Zn3Mg2S4Se in I-4m2 by DFT (PBEsol) => average electron effective mass 0.19 m0
Li8SF6 in #148 by r2SCAN meta-GGA => average electron effective mass 0.71 m0
CoRh3Bi4S4 in #146 by r2SCAN meta-GGA (remark: doubtful) => average electron effective mass 0.59 m0
NaAlSe2 in I-42d, on the lattice of AgAlSe2 by r2SCAN meta-GGA => average electron effective mass 0.26 m0
BeMg3Te4 in #115 by EV93 => average electron effective mass 0.35 m0
C7H5P in #7, +1% uniaxial strain along [010], other dimensions held by r²SCAN+D3(BJ) => average electron effective mass 2.15 m0
Pb3O4 in Pbam, +1% uniaxial strain along [100] by r2SCAN meta-GGA => average electron effective mass 0.54 m0
ScGe3O6H3 in #160 by DFT (PBEsol) => average electron effective mass 0.80 m0
Ga2SeS in P2/m by DFT (PBEsol) => average electron effective mass 0.36 m0
Ca4Ga6O12S in #217 by r2SCAN meta-GGA => average electron effective mass 0.42 m0
MgCN2 in #166, -3% uniaxial strain along [0001] by DFT (PBEsol) => average electron effective mass 0.97 m0
C8H18N2Te4 in #12, -1.5% biaxial strain in the (100) plane by HSE06+D3(BJ) => average electron effective mass 1.25 m0
C4H6S2 in #43 by HSE06+D3(BJ) => average electron effective mass 1.05 m0
C6H10ClNPbS2 in P-1 by r²SCAN+D3(BJ) => average electron effective mass 1.82 m0
Sr2AuAsO6 in #12, +1.5% biaxial strain in the (010) plane, other dimensions held by mBJ => average electron effective mass 2.78 m0
NaAgI6 in #2, +1.5% biaxial strain in the (001) plane by r2SCAN meta-GGA => average electron effective mass 1.45 m0
Ga5AlP3As3 in #156 by r2SCAN meta-GGA => average electron effective mass 0.13 m0
SnC2N2O2 in #2 by rev-vdW-DF2 => average electron effective mass 1.98 m0
La2SSe2 in #12 by AM05 => average electron effective mass 0.57 m0
C4H8N3O4As in #1, at 1 GPa by rev-vdW-DF2 (remark: doubtful) => average electron effective mass 4.49 m0
CSe2 in #136 by rVV10 (remark: doubtful) => average electron effective mass 0.82 m0
NaLaTi2O6 in P4/mmm, on the lattice of NaLaSn2O6 by r2SCAN meta-GGA (remark: doubtful) => average electron effective mass 0.75 m0
Li3MoO3Br3 in R3 by r2SCAN meta-GGA => average electron effective mass 2.47 m0
Al6Se5S in #156, -3% biaxial strain in the (0001) plane by r²SCAN+D3(BJ) (remark: doubtful) => average electron effective mass 0.52 m0